Calculated properties

## BeAl2Te4 (Amm2), (102) surface
r2SCAN+rVV10 results
surface energy: 0.35 J/m2